{"compound": "AgCuS6", "space_group": "C2/m", "system": "sheet, 2 layers", "method": "r2SCAN+D4", "mean density of states in a window of roughly ±0.2 eV centred on EF [states/eV per atom]": 0.330}
{"compound": "TiV3O6", "space_group": "R3m", "system": "neutral Ti-on-V antisite (site 3 of 3), 30-atom cell", "method": "r2SCAN+D3(BJ)", "mean density of states in a window of roughly ±0.4 eV centred on EF [states/eV per atom]": 0.335, "spin polarization around the Fermi energy [%]": 41.48, "net spin magnetic moment per cell [Bohr magnetons]": 5.156, "maximum site-projected spin moment [Bohr magnetons]": 0.931}
{"compound": "rhombohedral In3Al2PSb4", "space_group": "R3m", "system": "point defect Ge_Sb (site 2 of 4), 1 out of 16", "method": "PBEsol", "ΔE_sub [eV]": 0.52}
{"compound": "orthorhombic MnFe2Ga", "space_group": "Immm", "system": "(100)-oriented surface, 8.8 Å thick", "method": "r²SCAN", "net spin moment [μB/atom]": 2.27}
{"compound": "Hf2ZrTiSe8", "space_group": "P2", "system": "sheet, 1 layer", "method": "r2SCAN+D3(BJ)", "E_vac − E_VBM [eV]": 5.77}
{"compound": "tetragonal MoSn2", "space_group": "I4/mcm", "system": "point defect Cd_Sn, 1 out of 16", "method": "AM05", "mean density of states in a window of roughly ±0.4 eV centred on EF [states/eV per atom]": 0.541}
{"compound": "orthorhombic SrS2O", "space_group": "Aea2", "method": "r²SCAN", "mass density [g/cm^3]": 3.002, "average nearest-neighbour interatomic distance [Å]": 1.943, "lattice constant a [Å]": 7.782, "unit-cell parameter b [Å]": 7.646, "c [Å]": 6.238, "avg. NN distance (S) [Å]": 1.731}
{"compound": "NbW2S3TeSe2", "space_group": "Cm", "method": "rVV10", "mean density of states in a window of roughly ±0.4 eV centred on EF [states/eV per atom]": 0.349, "excess enthalpy over a mechanical mixture of Cm NbW2S3Te3 and Cm NbW2S3Se3 [meV atom⁻¹]": 2.711}